When orthorhombic Bi₄Ni₂Mg [Cmcm, No. 63] is calculated with r²SCAN+rVV10, the computed band gap is 0.0 eV.
We ran r²SCAN+rVV10 on tetragonal TiLi₂K₂S₄ [I-42m, No. 121] and found that its volume is 28 Å³/atom.